First-principles data

Rb6S4Sc [P63mc] was studied in r2SCAN+rVV10, where its average volume of rubidium atoms by Bader partitioning equals 32.3 Å3, its average volume of scandium atoms by Bader partitioning equals 11.5 Å3 and its average volume of sulfur atoms by Bader partitioning equals 41.4 Å3.
Within r2SCAN+rVV10, C8H8I2 [P21/c] is found to have an average volume of carbon atoms by Bader partitioning of 10.7 Å3, an average volume of hydrogen atoms by Bader partitioning of 6.7 Å3 and an average volume of iodine atoms by Bader partitioning of 43.8 Å3.
Within r²SCAN, TiCrFeAl [F-43m] is found to have an average volume of titanium atoms by Bader partitioning of 10.1 Å3, an average volume of chromium atoms by Bader partitioning of 15.0 Å3, an average volume of iron atoms by Bader partitioning of 18.4 Å3 and an average volume of aluminum atoms by Bader partitioning of 9.6 Å3.
Within r²SCAN, CaGe2Y2 [P4/mbm] is found to have an average volume of calcium atoms by Bader partitioning of 14.6 Å3, an average volume of yttrium atoms by Bader partitioning of 20.2 Å3 and an average volume of germanium atoms by Bader partitioning of 32.6 Å3.